r²SCAN run on tetragonal HfPd4Zn5 (101) surface [P4/mmm, no. 123], 12.1-Å-thick slab finished: mean density of states in a window of roughly ±0.2 eV centred on EF = 0.400 states/eV per atom
LDA run on Zr3Ta2C5, (100) film, about 14 Å thick ({211} on the underlying cubic axes), with Mo for the outermost Ta finished: calculated bandgap energy = 0.0 eV
SG4 run on monoclinic Pd2NiGe4 [C2/m, no. 12] finished: mean density of states in a window of roughly ±0.4 eV centred on EF = 0.410 states/eV per atom
HSE06 run on tetragonal Ba2CoAgN [P4/mmm, no. 123] finished: mean density of states in a window of roughly ±0.4 eV centred on EF = 0.406 states/eV per atom
TM run on tetragonal Hf4IrPd [P4/mcc, no. 124], substitutional platinum impurity at the palladium site, sublattice concentration 1/4 finished: mean density of states in a window of roughly ±0.4 eV centred on EF = 1.111 states/eV per atom
LDA run on rock-salt scandium monoselenide, substitutional lutetium impurity at the scandium site, sublattice concentration 1/16 (remark: doubtful: it includes the strain energy of another functional's geometry) finished: ΔE_sub = 0.1 eV
TASK run on Ba2CN2BrI [Cm], neutral C-on-Br antisite, 28-atom cell finished: net spin magnetization integrated over the cell = 3 μ_B
HSE06 run on monoclinic trilithium tantalate [P2/c, no. 13], substitutional nitrogen impurity at the oxygen site (5-fold site), sublattice concentration 1/16 finished: calculated energy gap between occupied and unoccupied states = 1.935 eV, largest local spin magnetic moment μ_spin = 0.529 μ_B